Within r2SCAN, Ba<sub>3</sub>SnTe (Pnma, No. 62) is found to have a volume of 49.2 Å³ per atom.
K3TeSeSCl (Pm) was studied in r2SCAN+rVV10, where its volume equals 31.7 Å³ per atom.
Within r2SCAN, Th<sub>3</sub>PoO<sub>8</sub> (Cm, No. 8) is found to have a volume of 14.4 Å³ per atom.
Ni<sub>2</sub>CuZn<sub>2</sub>Al<sub>10</sub> (Amm2, No. 38) was studied in PBEsol, where its volume equals 15.3 Å³ per atom.